Calculations on Hg incorporated on the Al sublattice in SrGaAlS4 [P4/nbm, #125] (substitution level 1/4) with r²SCAN+rVV10 yield a substitution energy of 4.7 eV.

With PBEsol, we obtain for Ga substituting for Al in purple plague (AuAl2) [Fm-3m] (1 in 16) a substitution energy of 0.3 eV.